ferroelectric LiNbO3, Mn-for-Li substitution | DD-RSH-CAM (remark: the carriers may be the host's own; a charge may not be stable; a further charge may be stable; this method missed its lab check) | highest stable charge state 6 e | lowest stable charge state -2 e
GeS2 (amorphous), reaction Ge-S + H2 → Ge-H + H-S of one molecule with one Ge-S bond, lowest found in a search over such bonds | r2SCAN on r2SCAN+rVV10 geometries (remark: barely checked against measurements; a learned potential made the glass; probably about 0.2 eV too low, to judge by coupled cluster on molecules; a higher saddle may lie on the way) | E(TS) − E(free molecule) − E(empty glass) 0.68 eV
reaction Cu(hfac)(vtms)* → Cu(CF3C(O)CC(CF3)O)(vtms)* + H* on Al-terminated θ-CuAl2(001) precovered with 1.6 hfac per nm², 1.83 nm² cell, hfac: hexafluoroacetylacetonate, vtms: vinyltrimethylsilane, SiC5H12 | RPBE//rev-vdW-DF2 (remark: the surface itself rearranges; the layer rearranges into a higher form than its reference, and a lower one may exist; the reactant is unbound in this method, so this means little) | reaction barrier measured from the adsorbed reactant 2.80 eV
BiSbTe3 [P2/m], C on Sb's site, an ordered alloy | HSE06 (remark: this method missed its lab check) | highest stable charge state 1 e | lowest stable charge state -1 e
α-quartz O2Si [P3221], Li–N complex (Li_i–N_O), charge +1, spin 1/2, about C1 symmetry, nucleus: O with 2 Si at 1.59 to 1.62 Å, 2.75 Å from the atom with the most spin | DD-PBE0 on HSE06 geometries | ¹⁷O isotropic hyperfine coupling constant -1.93 MHz | A_dip(¹⁷O) (A∥ = A_iso + 2A_dip) -4.29 MHz | CQ(¹⁷O) -5.36 MHz | spin density integrated over the atom's Voronoi cell 0.021 electrons
wurtzite Zn0.67Mg0.33O doped with 16.7% Ca on the cation sites, stress-free, one quasi-random Zn24Mg16Ca8O48 cell | r2SCAN (remark: not checked against measurements) | ε11^S (static, ⊥ c) 7.28 | low-frequency dielectric constant for E ∥ c, clamped cell 8.87
monoclinic Ga2O3, Rh-for-Ga substitution, charge +1, spin 1/2, on the Ga site with 6 O at a mean 2.00 Å, about Cs symmetry, nucleus: Ga with 6 O at 1.92 to 2.13 Å, 3.12 Å from the atom with the most spin, mean of 2 alike | PBEsol on HSE06 geometries | nuclear quadrupole coupling constant (NQCC) of gallium-69 10.2 MHz | spin density integrated over the atom's Voronoi cell 0.002 electrons
amorphous InZnO_x (In/Zn = 5/1), O atom (bonded to 3 In and 1 Zn; 3.84 Å from the defect) at interstitial H (charge -1; as H on metal; nearest metals In at 1.8 Å, In at 1.9 Å, In at 2.1 Å, Zn at 3.1 Å and In at 3.4 Å) | r2SCAN (remark: not checked against measurements; a learned potential made the glass; the structure isn't a minimum in HSE06; usually not the lowest form at this charge; without the cell's charged background, about 0.2 eV higher per unit of positive charge; with the core hole its sign may differ) | O 1s binding energy shift without final-state effects, relative to the O average in the defect-free film 0.98 eV | initial-state oxygen 1s core-electron binding energy minus that of the same atom without the defect 0.11 eV